Calculated properties

| crystal | system | theory | remark | pre-reaction complex (PRC) formation energy from the free gas molecule and the empty glass host [eV] |
|---|---|---|---|---|
| borophosphosilicate glass with three B and two P to 14 Si (modelled as Si28B6P4O75) | reaction Si-O + HCl → Si-Cl + H-O of one molecule with one Si-O bond, at one 1.6 Å bond picked as typical, with the attacked Si bonded to 4 O, and the leaving O to 2 Si at an angle of 138° to the bond | rev-vdW-DF2 on r²SCAN+rVV10 geometries | not checked against measurements; the glass is a bond-switching model | -0.35 |
| amorphous silicon oxycarbide with 9% C and no H (modelled as Si42C10O64) | reaction Si-O + CH3OH → Si-OCH3 + H-O of one molecule with one Si-O bond, at one 1.63 Å bond picked as typical, with the attacked Si bonded to 4 O, and the leaving O to 2 Si at an angle of 134° to the bond | r²SCAN+rVV10 | not checked against measurements; the glass is a bond-switching model | -0.68 |
| amorphous SiOₓ with x = 1.75 (modelled as Si40O70) | reaction Si-O + HBr → Si-Br + H-O of one molecule with one Si-O bond, at one 1.63 Å bond picked as typical, with the attacked Si bonded to 3 O and 1 Si, and the leaving O to 2 Si at an angle of 147° to the bond | r²SCAN+rVV10 | not checked against measurements; the glass is a bond-switching model | 0.79 |
| silicon-rich hydrogenated amorphous silicon nitride (SiN:H) with 13% H (modelled as Si52N56H16) | reaction Si-H + HCl → Si-Cl + H2 of one molecule with one Si-H bond, at one 1.5 Å bond picked for a low transition state and for a low product, with the attacked Si bonded to 1 H, 2 N and 1 Si, and the leaving H to 1 Si | PBE0-D3(BJ) on r²SCAN+rVV10 geometries | not checked against measurements; the glass is a bond-switching model | -0.41 |
| amorphous SiO₂ network averaging 1/6 OH group per Si atom (model stoichiometry Si₃₆O₇₅H₆) | reaction Si-OH + H2S → Si-SH + H2O of one molecule with one Si-OH bond, at one 1.61 Å bond picked for a low transition state, with the attacked Si bonded to 4 O, and the leaving O to 1 H and 1 Si at an angle of 125° to the bond | r²SCAN on r²SCAN+rVV10 geometries | not checked against measurements; the glass is a bond-switching model | -0.11 |
| amorphous SiCN:H with a hydrogen content of 21 at.% (simulation cell Si₄₆N₃₂C₂₆H₂₈) | reaction Si-H + HCl → Si-Cl + H2 of one molecule with one Si-H bond, at one 1.49 Å bond picked as typical, with the attacked Si bonded to 1 H, 1 N and 2 C, and the leaving H to 1 Si | r²SCAN on r²SCAN+rVV10 geometries | not checked against measurements; the glass is a bond-switching model; other bonds change too; this glass's gap and easiest reactions may be those of defects | 1.06 |
| a-CaMgSi₂O₆ | reaction Si-O + HF → Si-F + H-O of one molecule with one Si-O bond, at one 1.6 Å bond picked for a low transition state, with the attacked Si bonded to 4 O, and the leaving O to 1 Si and 2 Ca at angles of 94° and 134° to the bond | rev-vdW-DF2 on r²SCAN+rVV10 geometries | not checked against measurements; a learned potential made the glass; other bonds change too; the search is unsure in glasses with a metal | -0.79 |
| a-GeO₂ | reaction Ge-O + HBr → Ge-Br + H-O of one molecule with one Ge-O bond, at one 1.75 Å bond picked as typical, with the attacked Ge bonded to 4 O, and the leaving O to 2 Ge at an angle of 135° to the bond | r²SCAN+rVV10 | not checked against measurements; a learned potential made the glass | -0.46 |